crystal; space group; system; theory; remark; result
K2NiF4-type Ba2O4Ru(001) surface; -; -; DFT-r2SCAN; -; specific surface energy 0.5 J/m2
B6Ni21Ti2(100) surface; Fm-3m; -; DFT-r2SCAN; -; specific surface energy 2.8 J/m2
Ca7Cu16MoS16; C2/m; -; DFT-r2SCAN; -; "mass per unit volume 4.67 g cm⁻³; formation energy with respect to competing phases 92 meV atom⁻¹; cohesive energy per atom 4.20 eV/atom"
GdZn2(031) surface; Imma; -; DFT-r2SCAN; -; WF 3.4 eV
AgCuTi4(001) surface; P4/mmm; -; DFT-r2SCAN; -; specific surface energy 1.5 J/m2
KAlTe2; I4/mcm; (110) surface; r2SCAN+rVV10; may be polar; specific surface energy 0.9 J/m2
Bi17FeO36Y6; P1; -; DFT-HSE06; -; theoretical lowest direct bandgap 3.29 eV
Cd4ZnTe5; I-4; (132) surface; r2SCAN+rVV10; -; specific surface energy 0.4 J/m2